First-principles data

| Crystal | Symmetry | Case | Method | Result |
|---|---|---|---|---|
| LiAlS2 | I-42d | temperature: 300 | Boltzmann equation in the hybrid HSE06 | direction-averaged lattice thermal conductivity κ_lat at 300 K from the HSE06 phonon BTE 20.70 W/m-K; HSE06 Boltzmann-transport lattice thermal conductivity κl along the poorest-conducting direction at 300 K 18.43 W/m-K; HSE06 Boltzmann-transport lattice thermal conductivity anisotropy (highest/lowest direction) at 300 K 1.37; HSE06 mean relative line width of the phonon modes at 300 K from the Peierls-Boltzmann equation 0.87 %; fractional contribution of the wave-like channel to κph at T = 300 K (BTE, HSE06 force constants) 1.02 % |
| Be6Al4Si8C11N4 | Cm | - | r2SCAN+rVV10 | E_form -0.59 eV atom⁻¹ |
| AlSbTe | Pnma | - | rev-vdW-DF2 | net magnetization 0.00 Bohr magnetons per atom |
| chalcopyrite-type BeSiP2 | - | temperature: 300 | r²SCAN | maximum directional lattice thermal conductivity at 300 K from the Boltzmann transport equation with r2SCAN 131.36 W/m-K; average lattice thermal conductivity κL at 300 K without isotope scattering (Boltzmann transport equation, r2SCAN) 128.45 W/m-K; four-phonon scattering fraction for heat-carrying modes at 300 K from the Boltzmann transport equation with r2SCAN 5.3 %; Λ at κ_cum/κL = 0.5 (r2SCAN phonon BTE, 300 K) 638.6 nm; κL along a at 300 K (BTE, r2SCAN) 123.55 W/m-K; component of the lattice thermal conductivity tensor along b at 300 K (DFT-r2SCAN, BTE) 123.55 W/m-K |
| Re2B | P6_3/mmc | - | r2SCAN, intrinsic part, bands filled at 300 K | r2SCAN SHC -336 ħ/e S/cm; r2SCAN spin Hall conductivity with spin polarization parallel to the spin current 276 ħ/e S/cm |
| MgZn2InO4 | I-42m | - | r²SCAN | ρ 5.29 g/cm^3; atomisation energy per atom 4.06 eV atom⁻¹; density of states at the Fermi level 0.143 per eV per atom |
| CoBO3 | C2/c | - | r²SCAN | cell volume per atom 7.4 Å³/atom |
| Ca3InO | Pm-3m | - | r²SCAN | cell volume per atom 23.0 Å³/atom |
| Cu2FeInSe4 | P-4m2 | - | HSE | theoretical direct band gap 1.48 eV |
| NaWO2N | C2/c | - | r2SCAN+rVV10 | cell volume per atom 14.6 Å³/atom |
| Ni2BeGa | Fm-3m | - | r²SCAN | net magnetization 0.00 Bohr magnetons per atom |
| V2B2N2(BF4)F3 | P-6c2 | temperature: 300 | r2SCAN+U+rVV10 | r2SCAN+U BTE 4ph share of heat-carrying phonon scattering at T = 300 K 25.5 % |